compound  case  functional  remark  mean BEC of Lu [e]  mean BEC of Hf [e]  mean BEC of O [e]
monoclinic (P21/c) HfO2 with Lu on 6.25% of the cation sites and compensating vacancies on 1.56% of the O sites  clamped to the polar phase's (111) plane at 0% biaxial strain, in its own lowest orientation, one quasi-random Hf30Lu2O63 cell  r2SCAN+rVV10  the monoclinic phase is strongly distorted  3.85  5.16  -2.58